DFT results

compound, space group, system, theory, result
Hf3GeO8, #65, -, HSE06, computed minimum direct band gap 4.224 eV
MoNbS2Se2, #160, -, PBE+D3(BJ), DOS within ~0.2 eV of E_F 0.450 states/eV per atom
TiNbSr2O6, #123, (110)-plane biaxial strain: -1.5%, PET-OMAD-S (machine-learned potential), elastic strain energy 6.096 meV/atom; half-trace of the in-plane stress tensor (compression negative) -5.343 GPa
Ba2ZrTiO6, P4/mmm, "-2.4% biaxial strain in the (100) plane, other dimensions held", PBEsol, mean nearest-neighbor separation 2.136 Å; minimum distance from Zr to its nearest neighbors 2.004 Å; distance from zirconium to the furthest atom in its first coordination sphere 2.075 Å